Q: What does transition-state theory on HSE06-D3(BJ)//r2SCAN+rVV10 give for the reaction O-InMe2* + H2O2 → O-InMe(OMe)* + H2O (oxidant's insertion; following O-H* + InMe3 → O-InMe2* + CH4; the grafted In is bonded to one O and one OH of the surface) on α-cristobalite SiO2(101) with a single-silanol density of 4.9 nm⁻² (1.63 nm² cell) (remark: not checked against measurements; a higher saddle may lie on the way; other bonds change too)?
A: The log_10 r for barrier crossing from the gas phase (r in s⁻¹ per unoccupied site, p = 1 Torr, T = 100 °C) is -7.2, the log_10 r for barrier crossing from the gas phase (r in s⁻¹ per unoccupied site, p = 1 Torr, T = 200 °C) is -5.4, the log_10 r for barrier crossing from the gas phase (r in s⁻¹ per unoccupied site, p = 1 Torr, T = 300 °C) is -4.1, the log_10 r for barrier crossing from the gas phase (r in s⁻¹ per unoccupied site, p = 1 Torr, T = 400 °C) is -3.2, the base-10 log of the elementary-step rate constant, in s⁻¹, from the adsorbed initial state at 100 °C is -5.3 and the base-10 log of the elementary-step rate constant, in s⁻¹, from the adsorbed initial state at 200 °C is -1.3.

Q: What does harmonic transition-state theory on r2SCAN+rVV10//rev-vdW-DF2 give for the formation of IrCl(CO)2* and CO* from IrCl(CO)3* on iridium (111) precovered with CH3 at an areal density of 5.8 × 10¹⁴ cm⁻² (1.03 nm² cell) (remark: the same calculation in rev-vdW-DF2 missed its lab check on clean surfaces' barriers; the saddle has no imaginary mode on a rigid slab; the layer rearranges into a higher form than its reference, and a lower one may exist; may be too fast, as any rise to the separated fragments isn't counted)?
A: The log10 of the reactive sticking probability at 300 °C, assuming no blocking by the layer is 0.0.

Q: What does DFT-PBEsol give for Y at the (10-12)[1-210] symmetric tilt grain boundary in hcp Ru (one solute atom per 0.69 nm²) (remark: only its sign in r2SCAN was checked against measurements)?
A: The solute-induced change in the work of separation per solute atom in the Rice-Wang model, lowest-energy site on either fracture surface (negative = embrittling) is -2.60 eV.

Q: What does DFT-HSE06 give for OH on S's site in free-standing monolayer GeS (puckered) (remark: not checked against measurements)?
A: The formation energy when neutral (from O2 gas, H2 gas and α-S) is -0.60 eV.

Q: What does DD-r2SCAN give for Fe(Ga)–P(N) in wurtzite GaN [#186] (in its lowest form at each charge) (remark: not checked against measurements)?
A: The relaxation volume of the defect with charge 0 is 14.7 Å3, the slope of the defect formation energy versus biaxial strain in the (001) plane (tensile positive) for charge state 0 is -315 meV/% and the formation energy change per unit tensile strain under [100] uniaxial stress, defect charge 0 is -106 meV/%.

Q: What does DFT-r2SCAN give for an O atom (bonded to 2 Ga and 1 Zn; 3.57 Å from the defect) at an O vacancy holding two H (charge +2; as one H on metal and a hydroxyl; the missing O was bonded to 3 Ga; nearest metals Ga at 1.9 Å, Ga at 2.0 Å, Ga at 2.1 Å, Zn at 3.0 Å and Ga at 3.1 Å) in amorphous Ga-Zn oxide (Ga:Zn = 5:1) (remark: such values missed their lab check; a learned potential made the glass)?
A: The ¹⁷O quadrupole coupling C_Q (eQV_zz/h) is 5.76 MHz and the quadrupolar asymmetry parameter ηQ is 0.28.

Task: estimate the binary-encounter-Bethe (BEB) theory on Hartree-Fock orbitals with an ωB97M-V threshold result for gaseous HfCp (name: (cyclopentadienyl)hafnium) (remark: not checked against measurements; its ionization threshold is unsure).
Answer: σ_ion (total, electron impact, 8 eV) 1.64 Å², σ_ion (total, electron impact, 10 eV) 3.27 Å² and σ_ion (total, electron impact, 12 eV) 5.05 Å²

Task: estimate the r2SCAN+rVV10 result for the reaction Si-O + H2 → Si-H + H-O of one molecule with one Si-O bond in B-doped silica glass with B/Si = 4/15 (simulated as Si30B8O72) (at one 1.62 Å bond picked for a low transition state, with the attacked Si bonded to 4 O, and the leaving O to 1 B and 1 Si at an angle of 136° to the bond, with the molecule beside it, before it reacts) (remark: the glass is a bond-switching model).
Answer: attacked-Si Bader charge 3.26 e, Bader charge on the leaving O atom -1.63 e, Bader charge on the attacking H atom of the molecule 0.01 e and Bader charge of the transferred hydrogen -0.01 e

Task: estimate the PBEsol ΔSCF on r2SCAN+rVV10 geometries result for a surface N atom (bonded to 4 Ta, and to Ta of the adsorbate; 0.4 Å above the adsorbate-free surface's top heavy atom) beside intact adsorbed Ta(NMe2)5 on bare, distorted (100) surface of cubic TaN (coverage 0.65 per nm²) (remark: its lab check passed, but had no case like this; the thin slab distorts; the surface is metastable, as it has a lower form; partly dissociated, with a bond stretched by over 18%; the slab is probably too thin, so it may be 0.4 eV off).
Answer: binding energy of the N 1s photoemission line (zero at the Fermi level, calibrated using one measured line) 398.02 eV and N 1s chemical shift referenced to the substrate's own N 1s line -0.62 eV

Task: estimate the DFT-HSE06 result for Se on As's site next to a vacancy of As in CuAu-I ordered InGaAs2 [P-4m2] (an ordered alloy, in the lowest form on its migration path) (remark: the pair may not be bound; a rival form or path lies close; not checked against measurements).
Answer: lowest principal elastic dipole moment at charge +2 and EF = Ev (positive sign: defect expands the lattice) -6.8 eV, second-largest principal value of the elastic dipole tensor Pij at q = +2 with the Fermi level at the valence band edge (positive sign for expansion) -2.6 eV and largest eigenvalue of the defect force-dipole tensor at charge +2, with the Fermi level at the valence band edge (positive when the defect expands the lattice) 6.3 eV

Task: estimate the DD-RSH-CAM result for the Se(F) defect in rutile MgF2 (remark: the host's gap may be too wide; this method missed its lab check).
Answer: charge-state transition level (3+/2+) referenced to the VBM 6.04 eV, charge-state transition level (3+/2+) under the CBM 8.18 eV, charge-state transition level (2+/+) referenced to the VBM 6.32 eV, charge-state transition level (2+/+) under the CBM 7.90 eV, charge-state transition level (+/0) referenced to the VBM 7.06 eV and donor ionization energy (+/0) 7.15 eV

Q: What does DFT-r2SCAN give for an O atom (bonded to 2 In and 1 Ga; 3.61 Å from the defect) at interstitial H (charge -1; as H on metal; nearest metals Ga at 1.7 Å, In at 1.9 Å, In at 2.9 Å, In at 3.2 Å and Ga at 3.6 Å) in amorphous In-Ga oxide (In:Ga = 2:1) (remark: such values missed their lab check; a learned potential made the glass; usually not the lowest form at this charge)?
A: The ¹⁷O quadrupole coupling C_Q (eQV_zz/h) is 5.50 MHz and the quadrupolar asymmetry parameter ηQ is 0.27.

Q: What does DFT-r2SCAN give for diffusion of the pair of substitutional Sb and a vacancy on Si sites along the Σ5 (310)[001] symmetric tilt grain boundary in fluorite CoSi2 (remark: not checked against measurements; a lower path may exist)?
A: The migration energy along [001] is 2.82 eV, the migration energy along [1-30] is 2.88 eV, the lowest-direction migration energy relative to bulk is 0.98 eV and the migration barrier in the easiest direction minus the bulk's, plus the segregation energy is -1.46 eV.

Task: estimate the DFT-r2SCAN result for an In atom (bonded to 5 O; 3.39 Å from the defect) at interstitial H (charge -1; as a hydroxyl; nearest metals In at 2.4 Å, In at 2.5 Å, Zn at 2.6 Å, Zn at 2.8 Å and In at 3.0 Å) in amorphous In-Zn-O with In:Zn = 1:3 (remark: such values missed their lab check, which had only other elements; a learned potential made the glass; it may ionize in a larger cell; metals trap two of the electrons, and in HSE06 such forms are almost never as stable as charge +1).
Answer: ¹¹⁵In nuclear quadrupole coupling constant (C_Q) 177 MHz and quadrupolar asymmetry parameter ηQ 0.10

Task: estimate the r2SCAN ΔSCF on HSE06 geometries result for an O atom (bonded to 3 Si at 1.76 to 1.87 Å; 2.6 Å from the defect's centre; 1.6 Å into the Si0.5Ge0.5 from the interface) at interstitial H (charge +1; 0.4 Å into the amorphous SiO2 from the interface) in a stack of SiO2/Si0.5Ge0.5(001) strained to Si (remark: atoms' shifts narrowly missed their lab check; one small model of the interface; the alloy is an ordered stand-in; includes a wider rearrangement of the stack; a final state kept from drawing electrons into an empty level).
Answer: O 1s BE shift vs. the same atom without the defect 2.07 eV

Q: What does DFT-HSE06 give for the N(i) defect in bixbyite In2O3 [#206] (net spin 2 μB at charge +1 and 1 μB at charge 0) (remark: the host also self-traps holes; such energies were too low in their lab check)?
A: The vertical PL energy, valence band hole captured by the defect at q = 0 is 1.07 eV.

Q: What does r2SCAN+rVV10 give for a Pca2_1 ZrO2(001) ferroelectric capacitor with NiAl(110) top and bottom electrodes in short circuit (8 cation planes thick, CsCl-type NiAl strained to fit the film, abrupt single-domain model, polarization counted from cubic fluorite) (remark: not checked against measurements; the electrode is strained by up to 7.8%; an electrode reconstructed)?
A: The normal component of the electric field within the film (negative if directed against the polarisation) is -1.4 MV/cm.

Q: What does DFT-r2SCAN give for the Co(i) defect in Al7BN8 [#8] (an ordered alloy)?
A: The Bader charge of the Co atom in charge state +3 is 0.95 e, the Bader charge of the Co atom in charge state +1 is 0.58 e, the Bader charge of the Co atom in charge state 0 is 0.22 e and the Bader charge of the Co atom in charge state -1 is -0.25 e.

Q: What does RPBE//rev-vdW-DF2 give for the reaction TaI5(g) → TaI5(s) (remark: this method missed its lab check, putting depositions too far uphill)?
A: The reaction energy without zero-point or thermal corrections is 0.67 eV, the Gibbs free energy of reaction at 200 °C and 1 bar partial pressure of each gas is 1.62 eV, the Gibbs free energy of reaction at 300 °C and 1 bar partial pressure of each gas is 1.80 eV and the Gibbs free energy of reaction at 400 °C and 1 bar partial pressure of each gas is 1.98 eV.

Q: What does ωB97M-V/SMD//B3LYP-D4 give for the aqueous cleavage of the Si-B bond of SiF3-BH3⁻ (a cluster model of boron-doped silicon) by F⁻ (3 further explicit waters, etchant at 1 mol/L, associative path) (remark: this method missed its lab check; continuum solvation is poor at so high a charge)?
A: The gas-phase electronic term ΔE‡_gas of the Gibbs energy of activation at 25 °C is 361.2 kJ mol⁻¹, the solvation part of ΔG_act (continuum model, T = 25 °C) is -288.3 kJ mol⁻¹, the ΔZPE term of the free-energy barrier ΔG‡ at 25 °C is 3.9 kJ mol⁻¹, the thermal contribution to the activation enthalpy (excluding zero-point energy) at 25 °C is -6.1 kJ mol⁻¹ and the entropic barrier −TΔS‡ at 25 °C is 68.2 kJ mol⁻¹.

Task: estimate the DD-r2SCAN result for F on O's site next to interstitial H in HfZrO4 [Pc] (on the O site with 1 Hf + 2 Zr neighbours at a mean 2.11 Å, net spin 0 μB at charge +2 and 1 μB at charge +1) (remark: one charge is never the lowest (negative U); the pair isn't bound at some charges; from an extrapolated curve; such barriers missed their lab check, and real ones can be far lower).
Answer: classical activation energy for electron capture at charge +2, from the CC diagram 0.00 eV and Marcus-theory energy barrier to electron capture, initial charge +2 0.01 eV

Task: estimate the ωB97M-V/SMD//B3LYP-D4 result for the third transition state in the aqueous oxidation of the Si-Ge bond of Si(OH)-Ge at a corner of a ten-atom cage cut from silicon and capped with H, as on a (111) face, with Si elsewhere (a cluster model of SiGe) by H2O2 (3 further explicit waters, etchant at 1 mol/L, multistep oxidation; at this point: Ge-O forms, Si-Ge breaks, O-O breaks and 3 H transfers).
Answer: Wiberg bond index of the Si–Ge bond to the leaving group 0.62, central Si atomic charge (IAO) 0.78 e and IAO-derived partial atomic charge on the Ge being displaced -0.01 e

Task: estimate the PBEsol ΔSCF on r2SCAN+rVV10 geometries result for a surface Ti atom (bonded to 3 O, and to N of the adsorbate; 0.9 Å above the adsorbate-free surface's top heavy atom) beside the adsorbed product of the step Hf(NMe2)3* → Hf(NMe2)2* + NMe2* (earlier: Hf(NMe2)4 dissociates at its bond to NMe2) on bare TiO2 anatase (101) surface (coverage 0.86 per nm²) (remark: its lab check passed, but had no case like this; its calibration, in a metal, may not carry over; the product may have lower forms; less sure, as electrons probably drifted into a level that the hole pulls down; less sure for a transition metal in a compound).
Answer: Ti 2p3/2 binding energy (referenced to the vacuum level of the adsorbate-free surface, calibrated to one measured line) 461.92 eV

Task: estimate the RPBE on r2SCAN geometries result for Zn migration by the vacancy mechanism in NbB2 [P6/mmm] (on Nb's site, paired with a vacancy of Nb) (remark: the same calculation in r2SCAN missed its lab check; an upper bound).
Answer: activation energy of diffusion at a fixed vacancy concentration 5.10 eV